Calculated properties

## LiOs (P-6m2)
DFT-PBE results
heat of formation: 0.17 eV per atom

## KLiZnO2 (I-4m2)
DFT-r2SCAN results
heat of formation: -1.68 eV per atom

## PuHfNi2 intermetallic (#38)
DFT-r2SCAN results
heat of formation: -0.29 eV per atom

## Zn3S2F2 (I-4m2)
DFT-r2SCAN results
heat of formation: -1.64 eV per atom

## iron nitride FeN (#216)
DFT-r2SCAN results
heat of formation: -0.15 eV per atom

## sodium dysprosium chloride Na2DyCl5 (#14)
r2SCAN+rVV10 results
heat of formation: -2.40 eV per atom

## magnesium hafnium zirconium nitride MgHf2ZrN4 (#139)
DFT-r2SCAN results
heat of formation: -1.80 eV per atom

## brownmillerite Sr2ScGaO5
DFT-r2SCAN results
heat of formation: -3.08 eV per atom

## calcium actinium platinum germanide CaAc2PtGe2 (#62), ISPIN = 1
DFT-r2SCAN results
heat of formation: -0.91 eV per atom

## lithium strontium platinum antimonide LiSrPtSb (#216)
DFT-r2SCAN results
heat of formation: -0.73 eV per atom

## scandium hafnium telluride Sc2HfTe5 (#12)
r2SCAN+rVV10 results
heat of formation: -1.23 eV per atom

## Li2AuGa3 intermetallic (#156)
DFT-r2SCAN results
heat of formation: -0.37 eV per atom

## strontium chloride SrCl2 (#113)
r2SCAN+rVV10 results
heat of formation: -2.91 eV per atom
lab value: SrCl2 (cubic, Fm-3m): formation enthalpy = -828.9 kJ/mol (298 K)

## Nb3Sn8 (C2/c), no spin
r2SCAN+rVV10 results
heat of formation: -0.07 eV per atom

## BaGaSnH (P3m1)
DFT-r2SCAN results
heat of formation: -0.62 eV per atom

## Pd2Au2ZnGa3 intermetallic (#1)
DFT-r2SCAN results
heat of formation: -0.41 eV per atom

## L12 TiCo3 (Pm-3m)
DFT-r2SCAN results
heat of formation: -0.16 eV per atom

## V3Zn2Ga2Al5 intermetallic (#139)
DFT-r2SCAN results
heat of formation: -0.24 eV per atom

## Th2Ru2In (P4/mbm)
DFT-r2SCAN results
heat of formation: -0.48 eV per atom

## SrHg2F6 (Immm)
DFT-r2SCAN results
heat of formation: -2.49 eV per atom

## lanthanum nickel nitride La4NiN (#12)
DFT-r2SCAN results
heat of formation: -0.57 eV per atom

## cerium actinium oxide CeAc2O5 (#166)
DFT-r2SCAN results
heat of formation: -3.61 eV per atom

## YAH (YAlO3)
r2SCAN+rVV10 results
heat of formation: -3.59 eV per atom
lab value: YAlO3 (perovskite, Pnma): formation enthalpy = -1813.4 kJ/mol (298 K)

## AcAlO3 (Pnma)
DFT-r2SCAN results
heat of formation: -3.46 eV per atom